First-principles data

Within r2SCAN+rVV10, LaInSe$_{3}$ (space group #62) is found to have a theoretical density of 5.80 g/cc, an energy above the lowest-energy combination of other phases of 85 meV atom⁻¹ and an E$_{coh}$ of 4.44 eV/atom. Measurements on LaInSe3 (hexagonal) find a density of 5.78 g/cm³ (directly measured density, not X-ray).
monoclinic YBiCoO6 (space group P21/c) was studied in r2SCAN+U+rVV10, where its theoretical density equals 6.83 g/cc and its energy above the lowest-energy combination of other phases equals 154 meV atom⁻¹.
ZnAl$_{2}$GeSe$_{6}$ (space group #43) was studied in r2SCAN+rVV10, where its theoretical density equals 4.50 g/cc, its energy above the lowest-energy combination of other phases equals 23 meV atom⁻¹ and its E$_{coh}$ equals 3.69 eV/atom.
Within r2SCAN, Lu3Cr2Si3 (space group Cmcm) is found to have a theoretical density of 7.89 g/cc, an E$_{coh}$ of 4.87 eV/atom and an electronic DOS g(E$_{F}$) of 0.343 per eV per atom.
LaYGa$_{2}$O$_{6}$ (space group #88) was studied in r2SCAN, where its theoretical density equals 5.91 g/cc, its energy above the lowest-energy combination of other phases equals 18 meV atom⁻¹ and its E$_{coh}$ equals 6.06 eV/atom.
Ta$_{2}$ReSi (space group #133) was studied in r2SCAN, where its theoretical density equals 15.25 g/cc, its energy above the lowest-energy combination of other phases equals 189 meV atom⁻¹, its E$_{coh}$ equals 7.43 eV/atom and its electronic DOS g(E$_{F}$) equals 0.47 per eV per atom.
Ti6CN2 (space group P42/mnm) was studied in r2SCAN, where its theoretical density equals 4.82 g/cc, its energy above the lowest-energy combination of other phases equals -3 meV atom⁻¹, its E$_{coh}$ equals 6.26 eV/atom and its electronic DOS g(E$_{F}$) equals 0.47 per eV per atom.
Fe6AlSi (space group P4/mmm) was studied in r2SCAN, where its theoretical density equals 6.90 g/cc, its energy above the lowest-energy combination of other phases equals 22 meV atom⁻¹, its E$_{coh}$ equals 4.71 eV/atom and its electronic DOS g(E$_{F}$) equals 0.62 per eV per atom.
Y2Sc2ZrP3 (space group P21/m) was studied in r2SCAN+rVV10, where its theoretical density equals 4.52 g/cc, its E$_{coh}$ equals 5.53 eV/atom and its electronic DOS g(E$_{F}$) equals 0.369 per eV per atom.
Within r2SCAN, rock-salt VH (space group Fm-3m) is found to have a theoretical density of 5.72 g/cc, an energy above the lowest-energy combination of other phases of 84 meV atom⁻¹, an E$_{coh}$ of 3.70 eV/atom and an electronic DOS g(E$_{F}$) of 0.78 per eV per atom. Experimentally, VH (phase not stated) has a density of 5.4 g/cm³.
Within r2SCAN+rVV10, Au$_{2}$WSiTe$_{5}$ (space group #115) is found to have a theoretical density of 9.03 g/cc, an energy above the lowest-energy combination of other phases of 350 meV atom⁻¹, an E$_{coh}$ of 3.48 eV/atom and an electronic DOS g(E$_{F}$) of 0.50 per eV per atom.
ScAl$_{2}$N$_{3}$ (space group #31) was studied in r2SCAN, where its theoretical density equals 3.61 g/cc, its energy above the lowest-energy combination of other phases equals 56 meV atom⁻¹ and its E$_{coh}$ equals 6.02 eV/atom.
Within r2SCAN, Na2CrTe2 (space group Pnnm) is found to have a theoretical density of 3.85 g/cc and an E$_{coh}$ of 2.80 eV/atom.
Y$_{2}$ScN$_{3}$ (space group #62) was studied in r2SCAN, where its theoretical density equals 5.33 g/cc and its E$_{coh}$ equals 6.27 eV/atom.
Within r2SCAN, Bi$_{2}$MnO$_{6}$ (space group #149) is found to have a theoretical density of 7.92 g/cc, an energy above the lowest-energy combination of other phases of 51 meV atom⁻¹ and an E$_{coh}$ of 4.14 eV/atom.
Within r2SCAN, KBa3Sr4Ta2V6O24 (space group R-3m) is found to have a theoretical density of 6.35 g/cc, an E$_{coh}$ of 6.18 eV/atom and an electronic DOS g(E$_{F}$) of 0.35 per eV per atom.
Within r2SCAN, U$_{2}$OsGa$_{3}$ (space group #194) is found to have a theoretical density of 12.99 g/cc, an energy above the lowest-energy combination of other phases of -20 meV atom⁻¹, an E$_{coh}$ of 4.99 eV/atom and an electronic DOS g(E$_{F}$) of 0.82 per eV per atom.
orthorhombic NdRu2O5 (space group Pbam) was studied in r2SCAN, where its theoretical density equals 7.30 g/cc, its energy above the lowest-energy combination of other phases equals 96 meV atom⁻¹ and its electronic DOS g(E$_{F}$) equals 0.30 per eV per atom.
Within r2SCAN, SrCu$_{4}$O$_{3}$ (space group #47) is found to have a theoretical density of 6.35 g/cc, an energy above the lowest-energy combination of other phases of 62 meV atom⁻¹, an E$_{coh}$ of 4.34 eV/atom and an electronic DOS g(E$_{F}$) of 0.17 per eV per atom.
NiScRhO$_{5}$ (space group #9) was studied in r2SCAN+U, where its theoretical density equals 5.44 g/cc and its energy above the lowest-energy combination of other phases equals 100 meV atom⁻¹.
Within r2SCAN+rVV10, HgGeMoBr$_{6}$ (space group #12) is found to have a theoretical density of 5.40 g/cc, an energy above the lowest-energy combination of other phases of 32 meV atom⁻¹ and an E$_{coh}$ of 2.81 eV/atom.
Within r2SCAN+rVV10, CuSe (space group #164) (treated as non-magnetic) is found to have a theoretical density of 6.10 g/cc, an E$_{coh}$ of 3.61 eV/atom and an electronic DOS g(E$_{F}$) of 0.509 per eV per atom. Measurements on CuSe (P63/mmc) find a cohesive energy of 603 kJ/mol (heats of formation). Measurements on CuSe (α, klockmannite, P63/mmc) find a density of 6.03 g/cm³ (directly measured density).
Within r2SCAN+rVV10, Sc$_{2}$TiSnO$_{6}$ (space group #148) is found to have a theoretical density of 4.30 g/cc, an energy above the lowest-energy combination of other phases of 31 meV atom⁻¹ and an E$_{coh}$ of 6.62 eV/atom.
triclinic BiPtAlSe4 (space group P-1) was studied in r2SCAN+rVV10, where its theoretical density equals 7.06 g/cc, its energy above the lowest-energy combination of other phases equals 149 meV atom⁻¹ and its E$_{coh}$ equals 3.81 eV/atom.
Within r2SCAN+rVV10, PtIn$_{2}$Te$_{5}$ (space group #166) is found to have a theoretical density of 7.84 g/cc, an energy above the lowest-energy combination of other phases of 47 meV atom⁻¹, an E$_{coh}$ of 3.37 eV/atom and an electronic DOS g(E$_{F}$) of 0.24 per eV per atom.
RuIrO$_{5}$ (space group #20) was studied in r2SCAN+rVV10, where its theoretical density equals 8.49 g/cc, its energy above the lowest-energy combination of other phases equals 26 meV atom⁻¹, its E$_{coh}$ equals 5.02 eV/atom and its electronic DOS g(E$_{F}$) equals 0.48 per eV per atom.
Ti$_{2}$Pt$_{3}$ (space group #63) was studied in r2SCAN, where its theoretical density equals 14.51 g/cc, its E$_{coh}$ equals 6.29 eV/atom and its electronic DOS g(E$_{F}$) equals 0.56 per eV per atom.
BeSi$_{2}$O$_{5}$ (space group #37) was studied in r2SCAN+rVV10, where its theoretical density equals 2.65 g/cc, its energy above the lowest-energy combination of other phases equals 35 meV atom⁻¹ and its E$_{coh}$ equals 6.49 eV/atom.
CsScGeSe$_{4}$ (space group #82) was studied in r2SCAN+rVV10, where its theoretical density equals 4.15 g/cc, its energy above the lowest-energy combination of other phases equals 81 meV atom⁻¹ and its E$_{coh}$ equals 4.00 eV/atom.
InAlTe2 (space group P3m1) was studied in optB86b-vdW, where its theoretical density equals 4.86 g/cc and its energy above the lowest-energy combination of other phases equals 133 meV atom⁻¹.
NaZnBi$_{6}$ (space group #160) was studied in r2SCAN, where its theoretical density equals 8.34 g/cc, its energy above the lowest-energy combination of other phases equals 30 meV atom⁻¹, its E$_{coh}$ equals 2.11 eV/atom and its electronic DOS g(E$_{F}$) equals 0.12 per eV per atom.
MnGeTeO$_{6}$ (space group #163) was studied in r2SCAN+U+rVV10, where its theoretical density equals 5.78 g/cc and its energy above the lowest-energy combination of other phases equals 0 meV atom⁻¹.